According to DFT-r2SCAN, In incorporated on the Sc sublattice (12-fold site) in Sc₃AsTe in P2₁/m (1 in 18) has a unit-cell parameter a of 6.562 Å, a unit cell dimension b of 3.953 Å, a lattice parameter c of 8.881 Å, a ⟨d_NN⟩ (dopant site, 12-fold coordination) of 3.301 Å and a ΔV_atom/V_atom of 0.827 %.

At the MS0 level, the (110) surface of Ti5Nb in Amm2 (7.8 Å film) shows an electronic density of states near the Fermi level (within about 0.2 eV) of 1.239 states/eV per atom.

At the DFT-HSE06 level, Pb incorporated on the In sublattice (site 1 of 2) in Sc₂In₃AlN₆ in P2/m (1 in 6) shows a computed HOMO-LUMO energy gap ΔE_HL of 0.000 eV.

At the DFT-HSE06 level, a LaZnSi(11-20) slab in P6₃/mmc (8.3 Å film) shows a computed E_gap of 0.0 eV.

At the rVV10 level, a 2D slab of MgBi₂Te₄ in R-3m (1 layer) shows a formation enthalpy of -0.3 eV/atom.

According to DFT-PBEsol, Pd substituting for Au in Y5Ru2Au in Fmmm (1 in 4) has an electronic density of states near the Fermi level (within about 0.4 eV) of 0.796 states/eV per atom.

According to rev-vdW-DF2, a HfZr₂TiN₄(11-20) slab in P3m1 (7.7 Å film) (remark: doubtful: it includes the strain energy of another functional's geometry) has a surface formation energy of 2.8 J m⁻².

According to SOGGA, BaSrSb₂H₂ in P1 has an electronic density of states near the Fermi level (within about 0.4 eV) of 0.112 states/eV per atom.

At the DFT-r2SCAN level, AsTe₂ in C2/m shows a formation enthalpy of 0.0 eV/atom.

At the rVV10 level, a 2D slab of NpO₂F₂ in R-3m (3 layers) shows a mean nearest-neighbor separation of 2.043 Å, a height difference Δz between the highest and lowest atoms of 13.53 Å and a mean interlayer distance of 4.990 Å.

According to DFT-PBEsol, the (101) surface of Fe6Co2N in I4/mmm (8.2 Å film) has an electronic density of states near the Fermi level (within about 0.2 eV) of 0.997 states/eV per atom, a spin polarization near the Fermi level of -44.31 % and a maximum site-projected spin moment of 2.369 μB.

According to r²SCAN+SOC, LaYS₂ in R-3m (remark: doubtful: it includes the strain energy of another functional's geometry) has a formation enthalpy of -2.4 eV/atom.

At the DFT-PBEsol level, AgSnInSe3 in Cmcm shows an electron band mass of 0.20 mₑ.

At the DFT-HSE06 level, Cu incorporated on the Zn sublattice in Ti₃ZnN in Cmcm (16.7% Cu) shows an electronic density of states near the Fermi level (within about 0.4 eV) of 0.462 states/eV per atom.

At the DFT-PBEsol level, the (110) surface of MnIrCoAl in F-43m (4.1 Å film) (remark: doubtful) shows a spin polarization near the Fermi level of 18.75 %.

At the DFT-r2SCAN level, a neutral Zr vacancy defect (next to 1 C and 5 N) in Zr₅NbCN₅ in P4/mmm (48-atom cell) shows a mean outward NN displacement Δr around the defect of 0.106 Å and a maximum host-atom displacement of 0.134 Å.

According to DFT-HSE06, La₂Rh₂In₃ in C2/m has an electronic density of states near the Fermi level (within about 0.2 eV) of 0.525 states/eV per atom.

At the DFT-PBEsol level, HfAuIn in Cmcm shows an electronic density of states near the Fermi level (within about 0.2 eV) of 0.392 states/eV per atom.

According to AM05, a Sr₃SeTe₂(100) slab in Immm (9.1 Å film) (remark: doubtful: it includes the strain energy of another functional's geometry) has a surface formation energy of 0.6 J m⁻².

According to DFT-HSE06, a neutral Ge vacancy defect (site 1 of 2) in GeSi₃ in P-4m2 (48-atom cell, Si-rich) (remark: doubtful: it includes the strain energy of another functional's geometry) has an energy of formation of 3.3 eV.

According to DFT-PBEsol, Ru₂ZnO₆ in P4₂/mnm (remark: doubtful: the average over energy may be far from the value at the Fermi level itself, and can even change the other way) has an electronic density of states near the Fermi level (within about 0.4 eV) of 0.567 states/eV per atom.

At the DFT-HSE06 level, a RbLiRuF₆(11-20) slab in P312 (10.6 Å film) shows an electron affinity of 5.5 eV.

At the DFT-PBEsol level, a neutral Hf vacancy in Be2Hf in P6/mmm (36-atom cell) shows an electronic density of states near the Fermi level (within about 0.4 eV) of 0.566 states/eV per atom.

According to PET-OMat-S (machine-learned potential), a Ni₈Ga₂Sb(001) slab in C2/m (10.9 Å film) has a surface formation energy of 1.9 J m⁻².

According to r²SCAN+SOC, a neutral Ta vacancy defect in Ta₂Nb₅ in I4/mmm (35-atom cell) has an electronic density of states near the Fermi level (within about 0.4 eV) of 1.298 states/eV per atom.

At the r²SCAN+rVV10 level, MgPdNiO₄ in Imma shows an electronic density of states near the Fermi level (within about 0.4 eV) of 0.206 states/eV per atom, a spin polarization near the Fermi level of 29.93 % and a maximum site-projected spin moment of 1.647 μB.

At the DFT-PBEsol level, a neutral Pd self-interstitial in half-Heusler YbPdBi (24-atom cell) (remark: doubtful) shows an electronic density of states near the Fermi level (within about 0.4 eV) of 5.428 states/eV per atom.

At the DFT-PBEsol level, Cd incorporated on the Al sublattice (site 2 of 2) in Sc₃Ga₃Al₂N₈ in Cmm2 (1 in 4) (remark: doubtful) shows a total spin moment per cell of 0.057 μB and a maximum site-projected spin moment of 0.014 μB.

At the r²SCAN-L level, In₂GaAl₂As₅ in C2 shows a computed E_gap of 1.0 eV.

According to DFT-r2SCAN, a neutral S vacancy defect (next to 3 Hf) in a sheet of Hf₂TiS₄Se₂ (27-atom cell) has a total spin moment per cell of 2 μB and a maximum site-projected spin moment of 0.612 μB.

At the DFT-HSE06 level, P incorporated on the Sn sublattice in inverse perovskite Ca₃SnO (1 in 8) shows a computed largest eigenvalue gap in the neighborhood of the Fermi level of 0.217 eV and a maximum site-projected spin moment of 0.015 μB.

At the DFT-HSE06 level, the (101) surface of Y5PdIn4 in P4/mmm (13.8 Å film) shows a computed E_gap of 0.0 eV.